Computed values

According to r2SCAN, Al2GeN4Zn [I-42m, no. 121] has a depth of the hole polaron level of 0.47 eV and a stabilisation energy of the self-trapped hole relative to the delocalised hole of 0.07 eV.

According to r2SCAN, TiV2Mo [Immm] has a net magnetization of 0.00 μ_B/atom.

According to r2SCAN, BeRu3V2(01-11) surface [P-3m1, no. 164] has a surface energy per unit area of 3.28 J/m².

At the HSEsol level, Ag8Cd15Ga8S32Sn [P1, no. 1] shows a net magnetization of 0.00 μ_B/atom.

At the r2SCAN level, CrGa5Rh6 [Cmmm, no. 65] shows a formation energy per atom of -0.66 eV/atom.

According to r2SCAN+rVV10, the (110) surface of AgZnGaSe3 [C2221] has an ionization potential (IP) of 5.55 eV.

At the r2SCAN level, a dilute solid solution of gold in Nb5Si3 (pentaniobium trisilicide) [I4/mcm, no. 140] shows a ΔH_sol(Au) of -0.55 eV, a dissolution energy of gold at saturation of -0.06 eV and an Au impurity relaxation volume Ω_rel of 5.2 Å^3.

According to r2SCAN+D4, Bi2Sb2Te3Se3 [R3m] has a cell volume per atom of 31.3 Å^3/atom.

According to r2SCAN, Ba3S7Ta2 [I4/mmm, no. 139] has a net magnetization of 0.00 μ_B/atom.

At the r2SCAN level, Ca6MnN5 [P63/mcm] shows a largest site-resolved magnetic moment of 1.63 μB, a Js of 0.00 T and a min(E_non-FM) − EFM of -4 meV per magnetic atom.

According to PBE0, Ca7F16Pd [R-3m, no. 166] has a cell volume per atom of 13.6 Å^3/atom.

According to r2SCAN+rVV10, Ag8Se [I4/mmm] has a B0 of 104 GPa.

According to r2SCAN+rVV10, Hf2N2Zr [R-3m, no. 166] has a rigidity modulus of 146 GPa and a Young's modulus E of 358 GPa.

At the derived from a search for surface states (r2SCAN) level, Ag3P7Sn [P21/m, no. 11] shows a surface-to-bulk band gap ratio (semilocal DFT) of 78 %.

According to r2SCAN, O in an interstitial position in Li5Pd5Sr2 [Pmmm, no. 47] has an O–host binding energy for a single guest atom of 5.20 eV, a change in cell volume induced by one extra oxygen atom of 4.2 Å^3 and a total magnetic moment of the cell with one extra O atom relative to the pristine cell of 0.00 μB.

At the r2SCAN+rVV10 level, INi2Te4 [C2/m, no. 12] shows a crystallographic density Dx of 6.86 g cm⁻³, an energy above the convex hull of competing phases of 69 meV atom⁻¹, a cohesive energy of 3.20 eV/atom and a Fermi-level density of states of 0.45 per eV per atom.